Simulation summary

We ran DFT (r2SCAN) on the Ge$_\text{La}$ defect in hexagonal lanthana [P-3m1, #164] (charge -3) (remark: such values missed their lab check, which had only other elements) and found that its initial-state shift in La 3d core-electron binding energy (ΔCEBE) from its perfect-crystal value, for a single atom 5.7 Å from the defect center is -0.62 eV and its initial-state shift in La 3d core-electron binding energy (ΔCEBE) from its perfect-crystal value, for a single atom 5.8 Å from the defect center is -0.59 eV.